Computed values

With PBEsol (partly with r²SCAN force constants) + T-matrix and Boltzmann transport, we obtain for the Pd_{i} defect in silicon-I (neutral, 1e20 defects/cm³) (remark: the same calculation in r2SCAN missed its lab check; rough, as an atom is too loosely held to be harmonic) an average inverse relaxation time for phonon-defect scattering at 1 THz of 14 ns⁻¹, an average inverse relaxation time for phonon-defect scattering at 1.5 THz of 38 ns⁻¹, an average inverse relaxation time for phonon-defect scattering at 2 THz of 15 ns⁻¹, an average inverse relaxation time for phonon-defect scattering at 3 THz of 44 ns⁻¹, an average inverse relaxation time for phonon-defect scattering at 4 THz of 70 ns⁻¹ and an average inverse relaxation time for phonon-defect scattering at 6 THz of 100 ns⁻¹. With PBEsol (partly with r²SCAN force constants) + T-matrix and Boltzmann transport, we obtain for the Se_{C} defect in diamond (carbon) (charge +1, 1 unpaired electron, no free-carrier scattering, 1e20 defects/cm³) (remark: the same calculation in r2SCAN missed its lab check on dopants that give free carriers; leaves out scattering by the defect's spin or reorientation; from a small supercell, whose images affect the defect strongly) an average inverse relaxation time for phonon-defect scattering at 4 THz of 99 ns⁻¹, an average inverse relaxation time for phonon-defect scattering at 6 THz of 100 ns⁻¹, an average inverse relaxation time for phonon-defect scattering at 8 THz of 480 ns⁻¹, an average inverse relaxation time for phonon-defect scattering at 12 THz of 180 ns⁻¹, an average inverse relaxation time for phonon-defect scattering at 16 THz of 160 ns⁻¹ and an average inverse relaxation time for phonon-defect scattering at 24 THz of 140 ns⁻¹. With r²SCAN + T-matrix and Boltzmann transport, we obtain for the Br_{C} defect in 3C-silicon carbide (charge +1, no free-carrier scattering, 1e20 defects/cm³) (remark: this method missed its lab check on dopants that give free carriers; the defect's scattering is probably a little low) an average inverse relaxation time for phonon-defect scattering at 2 THz of 0.77 ns⁻¹, an average inverse relaxation time for phonon-defect scattering at 3 THz of 9.4 ns⁻¹, an average inverse relaxation time for phonon-defect scattering at 4 THz of 350 ns⁻¹, an average inverse relaxation time for phonon-defect scattering at 6 THz of 89 ns⁻¹, an average inverse relaxation time for phonon-defect scattering at 8 THz of 130 ns⁻¹ and an average inverse relaxation time for phonon-defect scattering at 12 THz of 100 ns⁻¹. With HSE06 (partly with r²SCAN force constants) + T-matrix and Boltzmann transport, we obtain for As on O's site in monoclinic HfO2 (P21/c) (threefold O site, charge +5, As relaxed off the site, like an interstitial beside a vacancy, no free-carrier scattering, 1e20 defects/cm³) (remark: the same calculation in r2SCAN missed its lab check on dopants that give free carriers; the defect's scattering is probably a little low; the host's anharmonic force constants fit less well than usual) an average inverse relaxation time for phonon-defect scattering at 1.5 THz of 21 ns⁻¹, an average inverse relaxation time for phonon-defect scattering at 2 THz of 120 ns⁻¹, an average inverse relaxation time for phonon-defect scattering at 3 THz of 150 ns⁻¹, an average inverse relaxation time for phonon-defect scattering at 4 THz of 160 ns⁻¹, an average inverse relaxation time for phonon-defect scattering at 6 THz of 200 ns⁻¹ and an average inverse relaxation time for phonon-defect scattering at 8 THz of 200 ns⁻¹. Calculations on the La_{Zn} defect in indium gallium zinc oxide (ZnInGaO4) (R3m) (ordered model, charge +1, no free-carrier scattering, 1e20 defects/cm³) with PBEsol (partly with r²SCAN force constants) + T-matrix and Boltzmann transport (remark: the same calculation in r2SCAN missed its lab check on dopants that give free carriers; the defect's scattering is probably a little low; the real, disordered material conducts heat much less well) yield an average inverse relaxation time for phonon-defect scattering at 0.5 THz of 0.36 ns⁻¹, an average inverse relaxation time for phonon-defect scattering at 1 THz of 12 ns⁻¹ and an average inverse relaxation time for phonon-defect scattering at 2 THz of 130 ns⁻¹. With HSE06 (partly with r²SCAN force constants) + T-matrix and Boltzmann transport, we obtain for the Mn_{Ga} defect in β-gallium(III) oxide (C2/m) (octahedral Ga site, charge +1, 3 unpaired electrons, no free-carrier scattering, 1e20 defects/cm³) (remark: the same calculation in r2SCAN missed its lab check on dopants that give free carriers; the defect's scattering is probably a little low; leaves out scattering by the defect's spin or reorientation; the longest shear waves are probably too slow) an average inverse relaxation time for phonon-defect scattering at 1 THz of 0.057 ns⁻¹. With HSE06 (partly with r²SCAN force constants) + T-matrix and Boltzmann transport, we obtain for the As_{Zr} defect in baddeleyite (zirconium dioxide) (charge -1, no free-carrier scattering, 1e20 defects/cm³) (remark: the same calculation in r2SCAN missed its lab check on dopants that give free carriers; the defect's scattering is probably a little low; the host's anharmonic force constants fit less well than usual) an average inverse relaxation time for phonon-defect scattering at 8 THz of 110 ns⁻¹. With PBEsol (partly with r²SCAN force constants) + T-matrix and Boltzmann transport, we obtain for the Sc_{Al} defect in sapphire (aluminum oxide) (charge -1, 1 unpaired electron, no free-carrier scattering, 1e20 defects/cm³) (remark: the same calculation in r2SCAN missed its lab check on dopants that give free carriers; the defect's scattering is probably a little low; leaves out scattering by the defect's spin or reorientation; sensitive to a small gap between the defect's levels) an average inverse relaxation time for phonon-defect scattering at 2 THz of 0.39 ns⁻¹, an average inverse relaxation time for phonon-defect scattering at 3 THz of 2.2 ns⁻¹, an average inverse relaxation time for phonon-defect scattering at 4 THz of 9.5 ns⁻¹, an average inverse relaxation time for phonon-defect scattering at 6 THz of 140 ns⁻¹, an average inverse relaxation time for phonon-defect scattering at 8 THz of 100 ns⁻¹ and an average inverse relaxation time for phonon-defect scattering at 12 THz of 130 ns⁻¹. Calculations on the Sb_{Zn} defect in wurtzite zinc(II) oxide (P6_3mc) (charge +2, 1 unpaired electron, no free-carrier scattering, 1e20 defects/cm³) with PBEsol (partly with r²SCAN force constants) + T-matrix and Boltzmann transport (remark: the same calculation in r2SCAN missed its lab check on dopants that give free carriers; the defect's scattering is probably a little low; leaves out scattering by the defect's spin or reorientation; the longest shear waves are probably too slow) yield an average inverse relaxation time for phonon-defect scattering at 0.5 THz of 0.78 ns⁻¹ and an average inverse relaxation time for phonon-defect scattering at 1 THz of 16 ns⁻¹. With r²SCAN + T-matrix and Boltzmann transport, we obtain for interstitial Cl in zinc-blende BP (F-43m) (charge +1, no free-carrier scattering, 1e20 defects/cm³) (remark: this method missed its lab check on dopants that give free carriers) an average inverse relaxation time for phonon-defect scattering at 1.5 THz of 0.10 ns⁻¹, an average inverse relaxation time for phonon-defect scattering at 2 THz of 0.48 ns⁻¹, an average inverse relaxation time for phonon-defect scattering at 3 THz of 100 ns⁻¹, an average inverse relaxation time for phonon-defect scattering at 4 THz of 7.2 ns⁻¹, an average inverse relaxation time for phonon-defect scattering at 6 THz of 110 ns⁻¹ and an average inverse relaxation time for phonon-defect scattering at 8 THz of 110 ns⁻¹. Calculations on Cr on Al's site in zinc-blende AlP (F-43m) (charge +1, 2 unpaired electrons, no free-carrier scattering, 1e20 defects/cm³) with r²SCAN + T-matrix and Boltzmann transport (remark: this method missed its lab check on dopants that give free carriers; the defect's scattering is probably a little low; leaves out scattering by the defect's spin or reorientation) yield an average inverse relaxation time for phonon-defect scattering at 1 THz of 0.079 ns⁻¹, an average inverse relaxation time for phonon-defect scattering at 1.5 THz of 0.43 ns⁻¹, an average inverse relaxation time for phonon-defect scattering at 2 THz of 1.5 ns⁻¹, an average inverse relaxation time for phonon-defect scattering at 3 THz of 18 ns⁻¹, an average inverse relaxation time for phonon-defect scattering at 4 THz of 69 ns⁻¹ and an average inverse relaxation time for phonon-defect scattering at 6 THz of 61 ns⁻¹.